{"formula": "CuPt-ordered InGaP2", "sg": "R3m", "xc": "HSE", "total (electronic + ionic) dielectric constant": 12}
{"formula": "Li5MnF8", "sg": "No. 65", "xc": "r²SCAN+U, with HSE06's ε∞", "total (electronic + ionic) dielectric constant": 9}
{"formula": "Cu2SiSe2S", "sg": "No. 36", "xc": "B3LYP", "total (electronic + ionic) dielectric constant": 10}
{"formula": "gadolinium tungstate (Gd2W3O12)", "sg": "No. 60", "xc": "r²SCAN+U, with HSE06's ε∞", "total (electronic + ionic) dielectric constant": 6}